Computed values

With r2SCAN+rVV10, we obtain for atomic N adsorbed on GaN(10-10), with one NH2 on each top Ga and one H on each top N (coverage 1.01 per nm²) (remark: not checked against measurements; at best metastable, as a reacted form is lower in r2SCAN+rVV10) an adsorption energy (negative if bound) of -1.26 eV and an adsorption energy (against half a free N2 molecule) of 3.54 eV.
With r2SCAN+rVV10//rev-vdW-DF2, we obtain for SiH4 adsorbed on Si-terminated tetragonal WSi2(112) precovered with 9.6 CO per nm² (1.24 nm² cell) (remark: the same calculation in rev-vdW-DF2 missed its lab check on clean surfaces; the surface itself rearranges; the layer rearranges into a lower form than its reference; the layer has a lower arrangement that the search missed; the search may have missed a lower arrangement of the layer; may include a further rebuilding of the surface; the layer is metastable) an adsorption energy (negative if bound) of -0.21 eV and a change in adsorption energy from the clean surface (positive if weaker) of 0.01 eV.
Calculations on CF$_3$ adsorbed at the bare (-111) face of monoclinic HfO$_2$ (molecularly adsorbed at 0.76 per nm²) with ωB97M-V//r2SCAN+rVV10 (remark: not checked against measurements) yield an adsorption energy (negative if bound) of -1.28 eV.
Calculations on CH3Cl adsorbed on Rh(100) with optB88-vdW//rev-vdW-DF2 (remark: the same calculation in rev-vdW-DF2 missed its lab check) yield an adsorption energy (negative if bound) of -0.69 eV and a formation energy (against CH4(g), HCl(g) and H2(g)) of 0.14 eV.
Calculations on acetic acid adsorbed on Cu(100), with half a layer of Cl in fourfold hollows (c(2×2)) (molecularly adsorbed at 0.99 per nm²) with r2SCAN+rVV10 (remark: not checked against measurements) yield an adsorption energy (negative if bound) of -0.31 eV.
Calculations on adsorbed RuCl4 on Ru(0001) with preadsorbed Cl at 5.9 atoms/nm² (simulation cell of 1.02 nm² in the surface plane) with optB88-vdW//rev-vdW-DF2 (remark: the same calculation in rev-vdW-DF2 missed its lab check on clean surfaces; an adsorbed state may be short-lived) yield an adsorption energy (negative if bound) of -2.98 eV.
With HSE06-D3//r2SCAN+rVV10, we obtain for Ti(OiPr)4 adsorbed on Si0.5Ge0.5(100)-(2×1), with one Cl on each dimer atom (molecularly adsorbed at 0.41 per nm²) (remark: not checked against measurements; one random arrangement of the alloy; at best metastable, as a reacted form is lower in r2SCAN+rVV10) an adsorption energy (negative if bound) of -0.80 eV.
Calculations on Si$_2$Cl$_6$ adsorbed on Si-terminated IrSi(011) (axes b < a < c) precovered with 7.6 Si per nm² (in-plane cell area 1.57 nm²) with optB88-vdW//rev-vdW-DF2 (remark: the same calculation in rev-vdW-DF2 missed its lab check on clean surfaces) yield an adsorption energy (negative if bound) of -0.72 eV and a change in adsorption energy from the clean surface (positive if weaker) of 0.00 eV.
Calculations on SiH$_3$N(CH$_3$)$_2$/C54-TiSi$_2$(111) (Si termination, Ti precoverage 17.6 nm⁻²) (in-plane cell area 1.36 nm²) with optB88-vdW//rev-vdW-DF2 (remark: the same calculation in rev-vdW-DF2 missed its lab check on clean surfaces; the program warned about an electronic state; an adsorbed state may be short-lived; it may split as it lands) yield an adsorption energy (negative if bound) of -2.65 eV.
Calculations on PH$_3$ adsorbate on OCH$_3$-modified α-cristobalite SiO$_2$(101) (OCH$_3$: 4.9 nm⁻²) (molecularly adsorbed at 0.61 per nm²) with rev-vdW-DF2//r2SCAN+rVV10 (remark: not checked against measurements) yield an adsorption energy (negative if bound) of -0.15 eV.
Calculations on SiMe3(NMe2) adsorbed on bare anatase TiO2(001) (molecularly adsorbed at 0.78 per nm²) with ωB97M-V//r2SCAN+rVV10 (remark: not checked against measurements; the clean slab may have lower forms; the real surface's reconstruction is left out) yield an adsorption energy (negative if bound) of -2.14 eV.
With r2SCAN+rVV10//rev-vdW-DF2, we obtain for ScBr$_3$ adsorbed on the C$_2$H$_5$-precovered (5.2 nm⁻²), Al/Sc-terminated Al$_3$Sc(111) surface (in-plane cell area 1.16 nm²) (remark: the same calculation in rev-vdW-DF2 missed its lab check on clean surfaces) an adsorption energy (negative if bound) of -1.47 eV.
With optB88-vdW//rev-vdW-DF2, we obtain for adsorbed H$_2$ on Ir(111) (cyclopentadienyl precoverage 1.2 nm⁻²) (in-plane cell area 1.61 nm²) (remark: the same calculation in rev-vdW-DF2 missed its lab check on clean surfaces) an adsorption energy (negative if bound) of -0.11 eV.
With RPBE//rev-vdW-DF2, we obtain for SiBrI3 adsorbed on Si-terminated Mo5Si3(110) (remark: the same calculation in rev-vdW-DF2 missed its lab check) an adsorption energy (negative if bound) of -0.68 eV and a formation energy (against HBr(g), SiH4(g), HI(g) and H2(g)) of -3.07 eV.
With HSE06-D3//r2SCAN+rVV10, we obtain for CO on the α-Al$_2$O$_3$(1-102) facet, hydroxylated with 4.1 terminal and 4.1 bridging OH per nm² (molecularly adsorbed at 0.82 per nm²) (remark: not checked against measurements) an adsorption energy (negative if bound) of -0.76 eV.
Calculations on atomic Cl adsorbed on Si-terminated CoSi$_2$(111) precovered with 9.0 Cl per nm² (in-plane cell area 1.12 nm²) with optB88-vdW//rev-vdW-DF2 (remark: the same calculation in rev-vdW-DF2 missed its lab check on clean surfaces; the surface itself rearranges; the layer rearranges into a higher form than its reference, and a lower one may exist; may include a further rebuilding of the surface) yield an adsorption energy (negative if bound) of -2.62 eV and a change in adsorption energy from the clean surface (positive if weaker) of 0.54 eV.
With r2SCAN+rVV10//rev-vdW-DF2, we obtain for SiH$_4$ on the Si-terminated RhSi(011) surface (MnP type, axes b < a < c) with a precoverage of 10.1 F per nm² (in-plane cell area 1.58 nm²) (remark: the same calculation in rev-vdW-DF2 missed its lab check on clean surfaces; the surface itself rearranges; the layer rearranges into a lower form than its reference; an adsorbed state may be short-lived; it may split as it lands; may include a further rebuilding of the surface) an adsorption energy (negative if bound) of -0.61 eV.
With rev-vdW-DF2, we obtain for N$_2$H$_4$* on CH$_2$CHCHCH$_2$-precovered Mo(110), 1.8 CH$_2$CHCHCH$_2$ nm⁻² (in-plane cell area 1.12 nm²) (remark: this method missed its lab check on clean surfaces; the layer has a lower arrangement that the search missed) an adsorption energy (negative if bound) of -1.40 eV and a change in adsorption energy from the clean surface (positive if weaker) of 0.34 eV.
Calculations on B$_2$H$_6$/Al(111), clean surface (molecularly adsorbed at 0.91 per nm²) with r2SCAN+rVV10 (remark: this method missed its lab check) yield an adsorption energy (negative if bound) of -0.21 eV.
Calculations on ZrCl$_4$ on Si(100)-(2×1) with each dimer atom capped by a single Br (molecularly adsorbed at 0.85 per nm²) with ωB97M-V//r2SCAN+rVV10 (remark: not checked against measurements) yield an adsorption energy (negative if bound) of -0.43 eV.
With rev-vdW-DF2//r2SCAN+rVV10, we obtain for Si(OEt)4 adsorbed on hydroxylated wurtzite ZnO(0001), with 5.6 bridging OH per nm² (molecularly adsorbed at 0.92 per nm²) (remark: not checked against measurements; the slab has an unscreened polarization field; a bond of the surface opens) an adsorption energy (negative if bound) of -1.73 eV.
Calculations on adsorbed NO on clean Cu$_2$O(111) (molecularly adsorbed at 0.81 per nm²) with RPBE-D3//r2SCAN+rVV10 (remark: not checked against measurements; distant slab atoms move, so it may depend on the cell's size; the surface is metastable, as it has a lower form) yield an adsorption energy (negative if bound) of -1.09 eV.
With rev-vdW-DF2, we obtain for Ru(chd)(CO)3 adsorbed on Al-terminated RuAl(100) precovered with 16.1 H per nm² (1.61 nm² cell, chd: 1,3-cyclohexadiene) (remark: this method missed its lab check on clean surfaces) an adsorption energy (negative if bound) of -2.08 eV and a change in adsorption energy from the clean surface (positive if weaker) of -0.84 eV.
Calculations on CH3C(CH2)OH adsorbed on Pt(111) with rev-vdW-DF2 (remark: this method missed its lab check) yield an adsorption energy (negative if bound) of -1.51 eV and a formation energy (against CH4(g), H2O(g) and H2(g)) of 1.83 eV.